First-principles data

crystal, symmetry, case, method, result
PtPb, P63/mmc, "(10-10) surface, ending in Pb over 2 Pt", r2SCAN meta-GGA, "shift of the outer Pb atoms toward the vacuum, relative to the slab midplane -0.07 Å"
V3O6(AsO4), #115, "(001)-oriented surface, top layer 5 O, then V", r2SCAN+rVV10, "shift of the outer O atoms toward the vacuum, relative to the slab midplane 0.03 Å"
YAu3Si2, C2/m, "(010) surface, ending in YAu3Si2 over YAu3Si2", r2SCAN meta-GGA, "shift of the outer Y atoms toward the vacuum, relative to the slab midplane -0.26 Å"
RbVO2(SeO4)·3H2O, P21, "(100) surface, ending in O (out of OSe) over H (out of OH), O (out of OH), O, Se (out of OSe) and H", r2SCAN meta-GGA, "shift of the outer O atoms toward the vacuum, relative to the slab midplane 0.07 Å"
HoGa2, #191, "(10-10)-oriented surface, top layer a half-occupied layer of Ho, then Ga", r2SCAN meta-GGA, "shift of the outer Ho atoms toward the vacuum, relative to the slab midplane -0.21 Å"
MgCdTeSe, #160, "(11-20)-oriented surface, top layer MgCdTeSe, then MgCdTeSe", r2SCAN+rVV10, "shift of the outer Mg atoms toward the vacuum, relative to the slab midplane -0.71 Å; shift of the outer Cd atoms toward the vacuum, relative to the slab midplane -0.40 Å; shift of the outer Te atoms toward the vacuum, relative to the slab midplane 0.49 Å; shift of the outer Se atoms toward the vacuum, relative to the slab midplane -0.18 Å"
KH, #225, "(110)-oriented surface, top layer a half-occupied layer of KH, then KH", r2SCAN meta-GGA, "shift of the outer K atoms toward the vacuum, relative to the slab midplane -0.15 Å; shift of the outer H atoms toward the vacuum, relative to the slab midplane -0.17 Å"
TbVB4, #55, "(010)-oriented surface, top layer 2 B, then Tb", r2SCAN meta-GGA, "shift of the outer B atoms toward the vacuum, relative to the slab midplane -0.14 Å"
La4Ge3S12, #161, "(11-20)-oriented surface, top layer S (out of LaS2), then LaS (out of LaS2) and GeS", r2SCAN meta-GGA, "shift of the outer S atoms toward the vacuum, relative to the slab midplane 0.04 Å"
Ca2MnTa2O8, #15, "(110)-oriented surface, top layer CaO, then O", r2SCAN+U, "shift of the outer O atoms toward the vacuum, relative to the slab midplane 0.17 Å; shift of the outer Ca atoms toward the vacuum, relative to the slab midplane 0.03 Å"
InAlO3, #194, "(10-11)-oriented surface, top layer a half-occupied layer of In, then 2 O", r2SCAN meta-GGA, "shift of the outer In atoms toward the vacuum, relative to the slab midplane -0.38 Å"
Ga2SiSe, #122, "(001)-oriented surface, top layer a half-occupied layer of Ga, then SiSe", r2SCAN meta-GGA, "shift of the outer Ga atoms toward the vacuum, relative to the slab midplane -1.19 Å"
SrRu2O6, #162, "(0001)-oriented surface, top layer a half-occupied layer of Sr, then 3 O", r2SCAN meta-GGA, "shift of the outer Sr atoms toward the vacuum, relative to the slab midplane -0.49 Å"
HfCo3B2, #191, "(0001)-oriented surface, top layer a half-occupied layer of HfB2, then 3 Co", r2SCAN meta-GGA, "shift of the outer Hf atoms toward the vacuum, relative to the slab midplane -0.08 Å; shift of the outer B atoms toward the vacuum, relative to the slab midplane -0.19 Å"
TeSe2, #12, "(111)-oriented surface, top layer a half-occupied layer of TeSe2, then TeSe2", r2SCAN+rVV10, "shift of the outer Te atoms toward the vacuum, relative to the slab midplane 0.03 Å"
Sc4HfAg3, #123, "(101)-oriented surface, top layer a half-occupied layer of Ag, then Sc and Ag", r2SCAN meta-GGA, "shift of the outer Ag atoms toward the vacuum, relative to the slab midplane 0.00 Å"